Computed values

A defect pair of Au on a lattice site and an interstitial Mn atom in Si (charge 0, spin 2, about Cs symmetry, nucleus: Mn with 9 Si at 2.50 to 2.77 Å and 1 Au at 2.54 Å, part of the defect and with the most spin) was studied in hybrid DFT (HSE06) (remark: sensitive to the k-mesh), where its Voronoi atomic spin population ρ equals 4.133 electrons, its s-orbital spin population in the atom's PAW sphere equals 0.040 electrons, its p-orbital spin population in the atom's PAW sphere equals 0.032 electrons and its d-projected spin magnetization within the atom's PAW sphere equals 3.942 electrons.

Within hybrid DFT (HSE06), P on Si's site next to interstitial H in 3C-SiC (F-43m) (3C polytype, charge +1, spin 1/2, about C3v symmetry, nucleus: Si with 4 C at 1.86 to 1.92 Å, 2.66 Å from the atom with the most spin, mean of 3 alike) (remark: this charge is never the stable one) is found to have a Voronoi atomic spin population ρ of 0.033 electrons, a s-orbital spin population in the atom's PAW sphere of 0.004 electrons, a p-orbital spin population in the atom's PAW sphere of 0.001 electrons and a d-projected spin magnetization within the atom's PAW sphere of 0.010 electrons.

Lu on Hf's site next to Sc on Hf's site in monoclinic HfO2 (P21/c) (charge -1, spin 1/2, about C1 symmetry, nucleus: Hf with 7 O at 2.04 to 2.23 Å, 2.2 Å from the atom with the most spin) was studied in r2SCAN on HSE06 geometries (remark: this charge is never the stable one), where its Voronoi atomic spin population ρ equals -0.012 electrons.

Within DD-PBE0 on HSE06 geometries, In on P's site in zinc-blende InP (F-43m) (charge +2, spin 1, about C3v symmetry, nucleus: In with 3 P at 2.52 to 2.55 Å and 1 In at 2.85 Å, 2.85 Å from the atom with the most spin, mean of 3 alike) (remark: the ground state is unsure) is found to have a Voronoi atomic spin population ρ of 0.174 electrons.

Within r2SCAN on HSE06 geometries, F on O's site next to La on Zr's site in HfZrO4 (Pc) (polar orthorhombic phase, Hf and Zr in alternate (001) planes, charge -1, spin 1/2, on the O site with 1 Hf and 2 Zr at a mean 2.11 Å, about C1 symmetry, nucleus: Zr with 7 O at 2.07 to 2.22 Å, 3.3 Å from the atom with the most spin) (remark: this charge is never the stable one) is found to have a Voronoi atomic spin population ρ of 0.112 electrons.